At the r2SCAN meta-GGA level, the WMo(201) surface (Cmmm, #65) shows a γ_surf of 3.72 J/m².
At the r²SCAN+rVV10 level, the Ba4Si2Te5Se3(10-1) surface (P1, #1) shows a γ_surf of 0.38 J/m².
At the r2SCAN meta-GGA level, the FeCuGa(001) surface (P4/nmm, #129) shows a γ_surf of 1.53 J/m².
According to r²SCAN+U, the brannerite-type cobalt metavanadate(20-1) surface has a γ_surf of 0.83 J/m².